Calculated properties

vacancy-ordered double perovskite TiCs₂I₆ | DFT-HSE06 | atomic volume: 44.9 A^3/atom
Mo₂Ti₃Nb₄ in P3̄m1, no. 164 | MACE-MPA-0 (machine-learned potential) | atomic volume: 17.1 A^3/atom